Compound; Symmetry; System; Theory; Average distance from each atom to its closest neighbor [Å]; Geometric slab thickness excluding atomic radii [Å]; Minimum interatomic distance [Å]
GeTiO4(100) slab; No. 65; 6.4 Å film; GGA-PBEsol; 1.828; 5.911; 1.770